Within rev-vdW-DF2, scission of Ti(C<sub>6</sub>H<sub>6</sub>)<sub>2</sub>* into Ti(C<sub>6</sub>H<sub>6</sub>)* and C<sub>6</sub>H<sub>6</sub>* on Si-terminated TiSi<sub>2</sub> (111) in the C54 structure, precovered with 13.2 H atoms per nm² (1.82 nm² surface supercell) (remark: the layer has a lower arrangement that the search missed; the surface itself rearranges; counts from the reactant's rearranged layer; the search may have missed a lower arrangement of the layer; may include a further rebuilding of the surface; DFT didn't follow the whole path; the saddle is mainly another motion than the bond's breaking) is found to have a d(Ti–C) at the transition state for the bond being cleaved of 2.31 Å, a magnitude of the TS imaginary frequency with the slab atoms held fixed of 85 cm⁻¹, a Q<sub>ads</sub>^TS (Bader, net) of 0.78 e and a ZPE(TS) − ZPE(reactant state) of 0.06 eV.